amorphous In-Ga-Zn oxide (In:Ga:Zn = 5:1:3), O atom (bonded to 2 In and 2 Zn; 3.54 Å from the defect) at interstitial H (charge +1; as a hydroxyl; nearest metals Zn at 2.4 Å, Ga at 2.4 Å, In at 2.4 Å, In at 2.5 Å and Zn at 2.6 Å) by LAK on r2SCAN geometries (remark: such values missed their lab check; a learned potential made the glass) → quadrupole coupling C_Q of ¹⁷O 1.87 MHz
amorphous In-Ga-O with In:Ga = 3:1, O atom (bonded to 3 In; 3.95 Å from the defect) at interstitial H (charge -1; as a hydroxyl; nearest metals In at 2.4 Å, In at 2.6 Å, In at 2.8 Å, In at 2.8 Å and In at 3.5 Å) by HSE06 on r2SCAN geometries (remark: such values missed their lab check; a learned potential made the glass; it may ionize in a larger cell; metals trap two of the electrons, and in HSE06 such forms are almost never as stable as charge +1; includes a lasting rearrangement of the glass) → quadrupole coupling C_Q of ¹⁷O 4.22 MHz
amorphous InGaZnO_x (In/Ga/Zn molar ratio 1/1/2), O atom (bonded to 1 In and 2 Zn at 1.87 to 2.09 Å), quenched sample no. 8, free of defects by LAK on r2SCAN geometries (remark: such values missed their lab check; a learned potential made the glass) → quadrupole coupling C_Q of ¹⁷O 4.60 MHz
amorphous Ga-Zn-O with Ga:Zn = 5:1, O atom (bonded to 2 Ga and 1 Zn; 2.89 Å from the defect) at interstitial H (charge +1; as a hydroxyl; nearest metals Ga at 2.3 Å, Ga at 2.8 Å, Ga at 2.9 Å, Zn at 2.9 Å and Ga at 3.1 Å) by r²SCAN (remark: such values missed their lab check; a learned potential made the glass) → quadrupole coupling C_Q of ¹⁷O -3.01 MHz, field-gradient asymmetry η 0.45
amorphous In-Ga-O with In:Ga = 1:5, O atom (bonded to 1 In and 2 Ga; 3.05 Å from the defect) at an O vacancy holding one H (charge +1; as H on metal; the missing O was bonded to 3 Ga; nearest metals Ga at 1.7 Å, Ga at 2.1 Å, Ga at 2.2 Å, Ga at 3.4 Å and Ga at 3.6 Å) by LAK on r2SCAN geometries (remark: such values missed their lab check; a learned potential made the glass; the structure isn't a minimum in HSE06) → quadrupole coupling C_Q of ¹⁷O 5.89 MHz
amorphous InGaZnO_x (In/Ga/Zn molar ratio 1/3/2), O atom (bonded to 1 Ga and 3 Zn at 1.87 to 2.19 Å), quenched sample no. 8, free of defects by r2SCAN with semicore states (remark: such values missed their lab check; a learned potential made the glass) → quadrupole coupling C_Q of ¹⁷O -3.09 MHz
amorphous In-Zn-O with In:Zn = 5:1, O atom (bonded to 3 In and 1 Zn; 3.29 Å from the defect) at interstitial H (charge +1; as a hydroxyl; nearest metals In at 2.6 Å, In at 2.7 Å, In at 2.8 Å, In at 2.9 Å and In at 3.0 Å) by LAK on r2SCAN geometries (remark: such values missed their lab check; a learned potential made the glass) → quadrupole coupling C_Q of ¹⁷O 2.33 MHz
amorphous In-Ga-O with In:Ga = 1:1, O atom (bonded to 2 In and 1 Ga; 3.96 Å from the defect) at an O vacancy (charge 0; the missing O was bonded to 3 Ga; nearest metals Ga at 1.5 Å, Ga at 1.6 Å, Ga at 2.4 Å, In at 3.4 Å and Ga at 3.4 Å) by HSE06 on r2SCAN geometries (remark: such values missed their lab check; a learned potential made the glass) → quadrupole coupling C_Q of ¹⁷O 4.19 MHz
amorphous In-Ga-O with In:Ga = 1:2, O atom (bonded to 4 In; 2.63 Å from the defect) at interstitial H (charge -1; as a hydroxyl; nearest metals Ga at 2.5 Å, Ga at 2.6 Å, In at 2.7 Å, In at 3.2 Å and Ga at 3.2 Å) by r²SCAN (remark: such values missed their lab check; a learned potential made the glass; metals trap two of the electrons, and in HSE06 such forms are almost never as stable as charge +1) → quadrupole coupling C_Q of ¹⁷O -3.15 MHz, field-gradient asymmetry η 0.55
amorphous In-Ga-Zn oxide (In:Ga:Zn = 1:4:1), O atom (bonded to 3 Ga and 1 Zn; 3.09 Å from the defect) at an O vacancy holding one H (charge +1; as H on metal; the missing O was bonded to 2 Ga; nearest metals Ga at 1.8 Å, Ga at 2.4 Å, Zn at 2.7 Å, Ga at 2.9 Å and Zn at 3.0 Å) by LAK on r2SCAN geometries (remark: such values missed their lab check; a learned potential made the glass; the sign means little, as η is near 1) → quadrupole coupling C_Q of ¹⁷O 1.09 MHz
amorphous In-Zn-O with In:Zn = 1:2, O atom (bonded to 4 Zn; 2.85 Å from the defect) at interstitial H (charge -1; as H on metal; nearest metals Zn at 1.9 Å, In at 1.9 Å, Zn at 1.9 Å, Zn at 3.2 Å and Zn at 3.2 Å) by LAK on r2SCAN geometries (remark: such values missed their lab check; a learned potential made the glass; usually not the lowest form at this charge; includes a lasting rearrangement of the glass) → quadrupole coupling C_Q of ¹⁷O -1.68 MHz
amorphous In-Zn-O with In:Zn = 2:1, O atom (bonded to 3 In and 1 Zn; 2.68 Å from the defect) at interstitial H (charge -1; as a hydroxyl; nearest metals In at 2.4 Å, In at 2.5 Å, In at 2.6 Å, Zn at 2.6 Å and In at 2.9 Å) by r²SCAN (remark: such values missed their lab check; a learned potential made the glass; the structure isn't a minimum in HSE06; it may ionize in a larger cell; metals trap two of the electrons, and in HSE06 such forms are almost never as stable as charge +1; includes a lasting rearrangement of the glass; the sign means little, as η is near 1) → quadrupole coupling C_Q of ¹⁷O -2.85 MHz, field-gradient asymmetry η 0.91
amorphous Ga-Zn-O with Ga:Zn = 2:1, O atom (bonded to 2 Ga and 2 Zn; 3.81 Å from the defect) at an O vacancy with one H 2.6 Å away (charge -1; as H on metal; the missing O was bonded to 3 Ga; the metals nearest to the vacant site are Ga at 1.4 Å, Ga at 1.6 Å, Ga at 2.2 Å, Ga at 3.4 Å and Zn at 3.4 Å) by r²SCAN (remark: such values missed their lab check; a learned potential made the glass; metals trap two of the electrons) → quadrupole coupling C_Q of ¹⁷O 3.76 MHz, field-gradient asymmetry η 0.71
amorphous In-Zn oxide (In:Zn = 1:5), O atom (bonded to 1 In and 3 Zn; 3.02 Å from the defect) at an O vacancy holding one H (charge +1; as H on metal; the missing O was bonded to 1 In and 3 Zn; nearest metals Zn at 2.0 Å, Zn at 2.2 Å, In at 2.6 Å, Zn at 2.7 Å and Zn at 3.2 Å) by r²SCAN (remark: such values missed their lab check; a learned potential made the glass) → quadrupole coupling C_Q of ¹⁷O -1.32 MHz, field-gradient asymmetry η 0.71
amorphous InGaZnO_x (In/Ga/Zn molar ratio 3/1/1), O atom (bonded to 4 In; 3.20 Å from the defect) at an O vacancy (charge 0; the missing O was bonded to 4 In; nearest metals In at 1.8 Å, In at 2.1 Å, In at 2.4 Å, In at 2.6 Å and In at 3.8 Å) by HSE06 on r2SCAN geometries (remark: such values missed their lab check; a learned potential made the glass) → quadrupole coupling C_Q of ¹⁷O 2.87 MHz
amorphous InGaZnO_x (In/Ga/Zn molar ratio 1/3/6), O atom (bonded to 1 Ga and 2 Zn at 1.82 to 1.93 Å), quenched sample no. 6, free of defects by LAK on r2SCAN geometries (remark: such values missed their lab check; a learned potential made the glass) → quadrupole coupling C_Q of ¹⁷O 4.61 MHz
amorphous InGaZnO_x (In/Ga/Zn molar ratio 1/2/1), O atom (bonded to 1 In and 2 Ga; 2.71 Å from the defect) at interstitial H (charge +1; as a hydroxyl; nearest metals Ga at 2.3 Å, Ga at 2.6 Å, In at 2.7 Å, Ga at 2.8 Å and In at 3.0 Å) by LAK on r2SCAN geometries (remark: such values missed their lab check; a learned potential made the glass) → quadrupole coupling C_Q of ¹⁷O 4.68 MHz
amorphous InGaZnO_x (In/Ga/Zn molar ratio 2/1/1), O atom (bonded to 1 In, 1 Ga and 1 Zn at 1.83 to 2.17 Å), quenched sample no. 8, free of defects by LAK on r2SCAN geometries (remark: such values missed their lab check; a learned potential made the glass) → quadrupole coupling C_Q of ¹⁷O 2.09 MHz
amorphous InGaZnO_x (In/Ga/Zn molar ratio 4/1/1), O atom (bonded to 3 In and 1 Zn; 2.77 Å from the defect) at an O vacancy holding two H (charge +2; as one H on metal and a hydroxyl; the missing O was bonded to 3 In and 1 Zn; nearest metals In at 2.1 Å, In at 2.3 Å, Zn at 2.3 Å, In at 2.6 Å and Ga at 3.3 Å) by HSE06 on r2SCAN geometries (remark: such values missed their lab check; a learned potential made the glass) → quadrupole coupling C_Q of ¹⁷O 2.42 MHz
amorphous In-Ga-O with In:Ga = 2:1, O atom (bonded to 1 In and 2 Ga; 2.93 Å from the defect) at an O vacancy with one H 4.4 Å away (charge +1; as H on metal; the missing O was bonded to 1 In and 2 Ga; the metals nearest to the vacant site are Ga at 2.1 Å, Ga at 2.5 Å, In at 2.7 Å, In at 3.1 Å and Ga at 3.2 Å) by HSE06 on r2SCAN geometries (remark: such values missed their lab check; a learned potential made the glass) → quadrupole coupling C_Q of ¹⁷O 7.10 MHz
amorphous InGaZnO_x (In/Ga/Zn molar ratio 3/2/1), O atom (bonded to 1 In, 2 Ga and 1 Zn; 2.83 Å from the defect) at an O vacancy holding one H (charge -1; as H on metal; the missing O was bonded to 2 In, 1 Ga and 1 Zn; nearest metals Ga at 2.1 Å, In at 2.1 Å, Zn at 2.5 Å, In at 2.5 Å and In at 3.6 Å) by r²SCAN (remark: such values missed their lab check; a learned potential made the glass; metals trap two of the electrons, and in HSE06 such forms are almost never as stable as charge +1; includes a lasting rearrangement of the glass) → quadrupole coupling C_Q of ¹⁷O 2.98 MHz, field-gradient asymmetry η 0.54
reduced-density amorphous InGaZnO4 (ρ = 5.53 g cm⁻³), O atom (bonded to 1 In, 2 Ga and 1 Zn; 2.90 Å from the defect) at interstitial H (charge +1; as a hydroxyl; nearest metals Ga at 2.3 Å, Zn at 2.4 Å, Zn at 2.5 Å, Zn at 2.5 Å and Ga at 2.9 Å) by r²SCAN (remark: such values missed their lab check; a learned potential made the glass) → quadrupole coupling C_Q of ¹⁷O -2.20 MHz, field-gradient asymmetry η 0.50
amorphous Ga-Zn-O with Ga:Zn = 1:1, O atom (bonded to 2 Ga and 1 Zn; 3.20 Å from the defect) at an O vacancy (charge 0; the missing O was bonded to 2 Ga and 1 Zn; nearest metals Ga at 1.5 Å, Ga at 1.7 Å, Zn at 2.5 Å, Ga at 3.5 Å and Ga at 3.8 Å) by HSE06 on r2SCAN geometries (remark: such values missed their lab check; a learned potential made the glass) → quadrupole coupling C_Q of ¹⁷O 4.20 MHz
amorphous InGaZnO_x (In/Ga/Zn molar ratio 2/1/3), O atom (bonded to 1 In and 2 Ga; 1.88 Å from the defect) at interstitial H (charge +1; as a hydroxyl; nearest metals Zn at 2.6 Å, Ga at 2.8 Å, In at 2.8 Å, In at 2.8 Å and Ga at 2.9 Å) by LAK on r2SCAN geometries (remark: such values missed their lab check; a learned potential made the glass; includes a lasting rearrangement of the glass) → quadrupole coupling C_Q of ¹⁷O 3.96 MHz
amorphous InGaZnO_x (In/Ga/Zn molar ratio 2/1/2), O atom (bonded to 3 In; 3.01 Å from the defect) at interstitial H (charge -1; as H on metal; nearest metals Zn at 1.6 Å, Ga at 1.8 Å, In at 2.8 Å, In at 3.1 Å and In at 3.3 Å) by r²SCAN (remark: such values missed their lab check; a learned potential made the glass; usually not the lowest form at this charge) → quadrupole coupling C_Q of ¹⁷O 4.12 MHz, field-gradient asymmetry η 0.30
amorphous Ga-Zn-O with Ga:Zn = 1:5, O atom (bonded to 1 Ga and 3 Zn; 3.58 Å from the defect) at interstitial H (charge -1; as a hydroxyl; nearest metals Zn at 2.3 Å, Zn at 2.4 Å, Zn at 2.5 Å, Ga at 2.5 Å and Zn at 2.7 Å) by HSE06 on r2SCAN geometries (remark: such values missed their lab check; a learned potential made the glass; metals trap two of the electrons, and in HSE06 such forms are almost never as stable as charge +1; includes a lasting rearrangement of the glass) → quadrupole coupling C_Q of ¹⁷O 3.68 MHz
amorphous Ga2O3, O atom (bonded to 3 Ga; 3.45 Å from the defect) at an O vacancy holding two H (charge +2; as one H on metal and a hydroxyl; the missing O was bonded to 3 Ga; nearest metals Ga at 1.9 Å, Ga at 2.3 Å, Ga at 2.5 Å, Ga at 2.7 Å and Ga at 2.9 Å) by HSE06 on r2SCAN geometries (remark: such values missed their lab check; a learned potential made the glass) → quadrupole coupling C_Q of ¹⁷O 5.32 MHz
amorphous In-Zn-O with In:Zn = 1:3, O atom (bonded to 2 In and 1 Zn; 1.66 Å from the defect) at interstitial H (charge +1; as a hydroxyl; nearest metals Zn at 2.3 Å, Zn at 2.4 Å, In at 2.7 Å, Zn at 2.9 Å and Zn at 3.2 Å) by HSE06 on r2SCAN geometries (remark: such values missed their lab check; a learned potential made the glass; includes a lasting rearrangement of the glass) → quadrupole coupling C_Q of ¹⁷O 2.86 MHz
amorphous InGaZnO_x (In/Ga/Zn molar ratio 2/3/1), O atom (bonded to 3 In and 1 Ga at 1.86 to 2.32 Å), quenched sample no. 8, free of defects by r2SCAN with semicore states (remark: such values missed their lab check; a learned potential made the glass) → quadrupole coupling C_Q of ¹⁷O 2.14 MHz